DFT results

r2SCAN+rVV10 gives the NbAs (001)/GeAsSe (001) interface (remark: this method failed a lab check: work of separation) an interface separation energy of 0.43 J/m². r2SCAN+rVV10 predicts that the NbAs (001)/TiGa₃ (001) interface (remark: the work of separation and contact potential missed their lab checks) has an interface separation energy of 2.11 J/m² and a Φ(film) − Φ(substrate) of 0.04 eV. r2SCAN+rVV10 predicts that Fm-3m TbTe(100) on P41212 SiO2(001) (remark: this method failed a lab check: work of separation) has an interface separation energy of 0.82 J/m². r2SCAN+rVV10 gives the NbAs (001)/TiO₂ (112) (I4₁/amd) interface (remark: this method failed a lab check: work of separation) an interface separation energy of 0.56 J/m². r2SCAN+rVV10 gives CuPd (110)/LaGaO₃ (010) (orthorhombic perovskite structure) (remark: this method failed a lab check: a work of adhesion's change between two substrates) a work of interfacial separation per unit area of 1.06 J/m², a min(W_sep, 2γ_metal) of 1.06 J/m² and a Young contact angle θY of 117 deg. r2SCAN+rVV10 gives P-43m Cu3TaS4(110) on F-43m BeTe(110) an interface separation energy of 0.57 J/m² and an interfacial dipole of 1.59 eV. r2SCAN+rVV10 gives the Sr₄As₂O (001)/Bi₂MgO₆ (100) interface an interface separation energy of 2.93 J/m². r2SCAN+rVV10 gives P-62m TaN(10-10) on Cmc21 Bi2GeO5(110) (remark: this method failed a lab check: work of separation) an interface separation energy of 3.04 J/m².